r2SCAN+rVV10 predicts that orthorhombic Cs4FeTe2I2 (space group Immm, No. 71) has a ΔHf of -1.25 eV atom⁻¹.